First-principles data

Crystal; Space group; Method; ΔEf [eV per atom]
monoclinic Ca2 La1 Nb1 O6; C2/m; r2SCAN; -3.31